DFT results

DFT-LDA gives rhombohedral Cu6Pb [R-3m, No. 166] (remark: doubtful: it includes the strain energy of another functional's geometry) a ΔHf of 0.17 eV atom⁻¹.